Calculated properties

* Ni3Sn4(100) (C2/m) deposited on AgTcO4(101) (I41/a): r2SCAN+rVV10 dipole potential step across the interface -0.57 eV
* ordered WSe0.5S1.5 (Pm, #6), tungsten vacancy (V(W)), crystallographic site 1b, atomic coordinates (0.49, 0.5, 1.0): HSE (remark: further charges may be stable) acceptor ionization energy (0/−1) 0.37 eV, (0/−1) acceptor level below the conduction band 1.17 eV, (−1/−2) double acceptor level above the valence band 0.79 eV, (−1/−2) double acceptor level below the conduction band 0.74 eV, (−2/−3) triple acceptor level above the valence band 1.28 eV, (−2/−3) triple acceptor level below the conduction band 0.26 eV
* Sb37Se51S12 glass (at.%): r2SCAN+rVV10 average atomic coordination 2.460
* RbK6O2 (P-1, #2): r2SCAN+rVV10 E_hull 46 meV/atom, energy of cohesion 2.10 eV atom⁻¹, N(EF) 0.23 per eV per atom, band value of the electronic specific heat coefficient 4.86 mJ/(mol K²), density 1.23 g/cm^3
* NiAuZn (P21/m, #11): r²SCAN magnitude of the Au quadrupole coupling constant 117 MHz, highest pure quadrupole resonance frequency of gold 60.2 MHz
* Ba6As2P (P21/c): r2SCAN+rVV10 E_hull 55 meV/atom, N(EF) 0.17 per eV per atom, band value of the electronic specific heat coefficient 3.69 mJ/(mol K²)
* Ca2PdAl (R3m, #160): r2SCAN+rVV10 density of states at the Fermi level 0.59 per eV per atom
* Co2B (I4/mcm): r2SCAN + spin-orbit coupling orbital contribution to the Co magnetic moment with spins oriented along the c axis 0.041 Bohr magnetons, orbital contribution to the B magnetic moment with spins oriented along the c axis -0.002 Bohr magnetons, μ_orb of B (spins ∥ a) -0.001 Bohr magnetons
* Al4SiC4 (P63mc), holes: r2SCAN + spin-orbit coupling (S²σ/τ)_max at T = 300 K 14 ×10¹⁰ W/(m K² s), (S²σ/τ)_max at T = 600 K 28 ×10¹⁰ W/(m K² s), (S²σ/τ)_max at T = 900 K 41 ×10¹⁰ W/(m K² s)
* Bi7O4(PO4)4 (P-1, #2): r²SCAN volume 14 Å³/atom
* V10Fe (C2/m, #12): r2SCAN + spin-orbit coupling magnetic anisotropy constant K 0.030 MJ/m³, MCA energy 0.0054 meV per magnetic atom
* SrZrN2(10-14) (R-3m) deposited on CuPN2(110) (I-42d): r2SCAN+rVV10 dipole potential step across the interface -2.55 eV